## Nb5Se4 (space group I4/m, No. 87), (110)-oriented surface
RPBE results
Ead of H using RPBE: 0.26 eV
Ead of S using RPBE: -0.73 eV
RPBE adsorption energy difference E_ads(H) − E_ads(S): 0.99 eV

## beta-NbPd3 (space group Pmmn, No. 59), (010)-oriented surface
RPBE results
Ead of H using RPBE: -0.26 eV
ΔE_OH* (RPBE): -1.065 eV
energy of adsorption of H minus that of OH using the Hammer–Hansen–Nørskov revised PBE (RPBE) functional: 0.81 eV

## zinc-blende AlP (space group F-43m), (110) surface
RPBE results
Ead of H using RPBE: 0.70 eV

## NiGaGe (space group F-43m, No. 216), (111)-oriented surface
RPBE results
Ead of H using RPBE: -0.08 eV
ΔE_OH* (RPBE): -0.05 eV
energy of adsorption of H minus that of OH using the Hammer–Hansen–Nørskov revised PBE (RPBE) functional: -0.03 eV

## RbAs (space group P212121, No. 19)
RPBE results
remark: relaxed again to a volume 13% larger than its try's
Ead of H using RPBE: 0.31 eV
Ead of O using RPBE: 0.10 eV
RPBE adsorption energy difference E_ads(H) − E_ads(O): 0.21 eV

## DyPdPb (space group P-62m), (11-21) surface
RPBE results
Ead of H using RPBE: -0.45 eV

## ZrGeSb (space group P4/nmm), (001) surface
RPBE results
Ead of H using RPBE: 0.09 eV
Ead of Cl using RPBE: -0.43 eV
RPBE adsorption energy difference E_ads(H) − E_ads(Cl): 0.52 eV

## AcHf2N3 (space group Immm, No. 71), (001)-oriented surface
RPBE results
Ead of H using RPBE: -0.65 eV
ΔE_OH* (RPBE): -1.79 eV
energy of adsorption of H minus that of OH using the Hammer–Hansen–Nørskov revised PBE (RPBE) functional: 1.14 eV

## Ti3InO (space group Pm-3m, No. 221), (100)-oriented surface, slab: large
RPBE results
Ead of H using RPBE: -0.42 eV
ΔE_OH* (RPBE): -1.448 eV
energy of adsorption of H minus that of OH using the Hammer–Hansen–Nørskov revised PBE (RPBE) functional: 1.03 eV

## Pd2Al (space group Pnma, No. 62), (210)-oriented surface
RPBE results
Ead of H using RPBE: -0.319 eV
ΔE_CO* (RPBE): -1.07 eV
energy of adsorption of H minus that of CO using the Hammer–Hansen–Nørskov revised PBE (RPBE) functional: 0.75 eV

## ZrRh3B (space group Pm-3m)
RPBE results
remark: −0.88 eV on another face
Ead of H using RPBE: -0.274 eV

## Hf2TiN3 (space group P-3m1), (01-12) surface, slab: large
RPBE results
Ead of H using RPBE: -0.44 eV

## Sr3Hg2 (space group P4/mbm)
RPBE results
remark: relaxed again to a volume 9% larger than its try's
Ead of H using RPBE: -0.46 eV
ΔE_OOH* (RPBE): 1.45 eV
energy of adsorption of H minus that of OOH using the Hammer–Hansen–Nørskov revised PBE (RPBE) functional: -1.91 eV

## Ag2CdSnSe3S (space group Cm, No. 8), (010)-oriented surface
RPBE results
remark: relaxed again to a volume 10% larger than its try's
Ead of H using RPBE: 0.38 eV

## Ce2SnO2 (space group I4/mmm, No. 139), (103)-oriented surface
RPBE results
Ead of H using RPBE: -0.08 eV

## MgZnS2 (space group Pna21)
RPBE results
Ead of H using RPBE: 1.79 eV

## K2Pd2Ge (space group R-3m, No. 166), (0001)-oriented surface
RPBE results
Ead of H using RPBE: -0.09 eV

## Ti3P-type La3Ge (space group P42/n, No. 86), (101)-oriented surface
RPBE results
Ead of H using RPBE: -0.82 eV

## Co2MnSb (space group P4/mmm, No. 123), (111)-oriented surface, slab: large
RPBE results
Ead of H using RPBE: -0.52 eV
Ead of S using RPBE: -1.51 eV
RPBE adsorption energy difference E_ads(H) − E_ads(S): 0.99 eV

## ZrNiGa (space group P-62m, No. 189), (11-21)-oriented surface
RPBE results
Ead of H using RPBE: -0.90 eV

## Y3PdGe3 (space group C2/m, No. 12), (20-1)-oriented surface
RPBE results
Ead of H using RPBE: -0.19 eV

## MgZnTeSe (space group R3m), (11-20) surface
RPBE results
remark: relaxed again to a volume 11% larger than its try's
Ead of H using RPBE: 1.56 eV

## Nb3AlC2 (space group P63/mmc), (0001) surface
RPBE results
Ead of H using RPBE: -1.11 eV

## CsCl-type MnZn, (110)-oriented surface
RPBE results
Ead of H using RPBE: -0.23 eV
ΔE_OH* (RPBE): -0.34 eV
energy of adsorption of H minus that of OH using the Hammer–Hansen–Nørskov revised PBE (RPBE) functional: 0.11 eV

## Hf3GaN (space group Cmcm, No. 63), (130)-oriented surface
RPBE results
Ead of H using RPBE: -1.131 eV

## Bi2SnTe4 (space group R-3m, No. 166), (0001)-oriented surface
RPBE results
Ead of H using RPBE: 1.32 eV

## SnMoO2 (space group C2/m, No. 12), (001)-oriented surface
RPBE results
Ead of H using RPBE: -0.66 eV
Ead of Cl using RPBE: -0.86 eV
RPBE adsorption energy difference E_ads(H) − E_ads(Cl): 0.21 eV

## ZnTi4N3 (space group P63/mmc, No. 194), (10-10)-oriented surface
RPBE results
Ead of H using RPBE: -0.84 eV
Ead of N using RPBE: -1.63 eV
RPBE adsorption energy difference E_ads(H) − E_ads(N): 0.794 eV

## Li3Ni4CoO8 (space group C2/m, No. 12), (11-1)-oriented surface
RPBE results
Ead of H using RPBE: -0.76 eV
Ead of O using RPBE: 2.09 eV
RPBE adsorption energy difference E_ads(H) − E_ads(O): -2.85 eV

## Zr3N2 (space group R-3c)
RPBE results
Ead of H using RPBE: -0.952 eV

## ZrCuGe (space group Pnma, No. 62), (210)-oriented surface
RPBE results
Ead of H using RPBE: -0.43 eV
Ead of S using RPBE: -2.08 eV
RPBE adsorption energy difference E_ads(H) − E_ads(S): 1.66 eV

## AuCu3-type UGe3, (111)-oriented surface
RPBE results
Ead of H using RPBE: 0.31 eV
ΔE_OH* (RPBE): -1.09 eV
energy of adsorption of H minus that of OH using the Hammer–Hansen–Nørskov revised PBE (RPBE) functional: 1.40 eV